{"compound": "AgInTe2", "space_group": "R-3m", "system": "(11-20)-oriented surface, 6.3 Å film", "method": "r2SCAN", "vacuum work function [eV]": 4.7}
{"compound": "Ni", "system": "(111)-oriented surface, 7.9 Å film", "method": "PBEsol", "vacuum work function [eV]": 5.2, "experiment": "work function = 5.35 eV (fcc, single crystal, (111) face, photoemission)"}
{"compound": "Cr3Se4", "space_group": "C2/m", "system": "(001)-oriented surface, 16.8 Å film", "method": "r2SCAN", "vacuum work function [eV]": 5.0}
{"compound": "TiSi", "space_group": "Cmmm", "system": "(010) surface, 4.1 Å film", "method": "PBE", "vacuum work function [eV]": 3.6}
{"compound": "HgSnSe3", "space_group": "P3m1", "system": "free-standing 2D crystal, 3 layers", "method": "LDA", "remark": "doubtful", "vacuum work function [eV]": 6.1}
{"compound": "In2Al5", "space_group": "C2/m", "system": "(100)-oriented surface, 13.4 Å film", "method": "PBEsol+D3(BJ)", "vacuum work function [eV]": 4.1}
{"compound": "TaAs2", "space_group": "C2/m", "system": "(110)-oriented surface, 9.3 Å film", "method": "PBEsol", "vacuum work function [eV]": 5.1}
{"compound": "TaP2", "space_group": "C2/m", "system": "(100) surface, 11.6 Å film", "method": "LDA", "vacuum work function [eV]": 3.8}
{"compound": "VNbC2", "space_group": "P-6m2", "system": "(11-20)-oriented surface, 5.9 Å film", "method": "PBEsol", "vacuum work function [eV]": 3.7}
{"compound": "NbW2S6", "system": "free-standing 2D crystal", "method": "PBEsol", "vacuum work function [eV]": 5.8}
{"compound": "skutterudite RhSb3", "system": "(110)-oriented surface, 3.3 Å film", "method": "r2SCAN", "vacuum work function [eV]": 4.6}
{"compound": "FeB-type HfSi", "space_group": "Pnma", "system": "(100) surface, 13.8 Å film", "method": "PBEsol", "vacuum work function [eV]": 2.9}